According to r²SCAN+rVV10, the reaction O-H* + MoCl5 → O-MoCl4* + HCl at a full inhibitor layer of pivalic acid (bound by tBuCOOH + OH* → C5H9O2* + H2O; 2.8 per nm²) on a-SiO2 with a surface OH coverage of 4.1 per nm² (1.45 nm² supercell) (remark: one patch of a glass that a learned potential made; the slab has a lower form) has a reacting H···Cl separation at the transition state of 1.34 Å, a reacting Mo···O separation at the transition state of 2.03 Å, a reacting O···H separation at the transition state of 1.56 Å and a reacting Mo···Cl separation at the transition state of 2.61 Å.
At the r²SCAN+rVV10 level, the reaction O-H* + MoCl5 → O-MoCl4* + HCl at a full inhibitor layer of bis(dimethylamino)dimethylsilane (bound by SiMe2(NMe2)2 + H* → SiC4H12N* + C2H7N; 1.8 per nm²), less one molecule per cell, on a-Al2O3 with a surface OH coverage of 7.2 per nm² (1.11 nm² supercell) (remark: one patch of a glass that a learned potential made; the slab has a lower form) shows a reacting H···Cl separation at the transition state of 1.51 Å, a reacting Mo···O separation at the transition state of 1.88 Å, a reacting O···H separation at the transition state of 1.25 Å and a reacting Mo···Cl separation at the transition state of 2.92 Å.